Simulation summary

bixbyite indium sesquioxide in Ia-3, N-Zn pair (NO–ZnIn), charge +2, spin 1, on the In site with 6 O at a mean 2.19 Å, about C1 symmetry, nucleus: In with 5 O at 2.10 to 2.17 Å, 2.64 Å from the atom with the most spin; HSE06 (remark: the isotropic part lacks core polarization); A(¹¹⁵In) principal value (smallest in magnitude): 1.50 MHz; A(¹¹⁵In) principal value (second largest in magnitude): -13.3 MHz; largest-magnitude principal component of the indium-115 hyperfine interaction: -14.3 MHz